| Formula | Space group | Method | Remark | Result |
|---|---|---|---|---|
| triclinic BiGaTe<sub>2</sub> | P-1 | DFT-PBEsol | - | calculated E<sub>gap</sub> 0.00 eV |
| orthorhombic IrPdSr | Imma | DFT-PBEsol | without LO-TO splitting | top zone-centre optical mode 216 1/cm |